First-principles data

| crystal | system | theory | calculated band gap E_g [eV] |
|---|---|---|---|
| FeB-type PtY(100) surface | 10.4 Å thick | DFT (PBEsol) | 0.00 |